Calculated properties

At the r2SCAN level, rhombohedral Cs4 F6 Sr1 (space group R-3c) shows an average volume per atom of 24.7 Å³/atom.